First-principles data

Crystal  Method  Hirshfeld charge on the Ta in the product [e]  Hirshfeld charge on the Si in the product [e]
gas-phase insertion reaction of SiHCl with Ta(CH₃)₃Cl₂ giving Ta(SiHCl₂)(CH₃)₃Cl  ωB97X-D3(BJ)  0.58  0.20